First-principles data

amorphous HfO2 with 6.7 OH per nm², then modified (added HF: 0.8 per nm²), recoil ejection of F from the surface, F coordinated to 1 Hf of the surface, topmost atom 0.48 Å higher, F kicked straight out along the normal, lateral cell area 1.19 nm², 0 K / r2SCAN (remark: a learned potential made the glass) / initial length of the F–Hf bond to the surface 1.97 Å / Bader partial charge on the recoil fluorine atom before it is kicked -0.75 e / mean Bader charge on the bonded Hf neighbors before the kick 2.69 e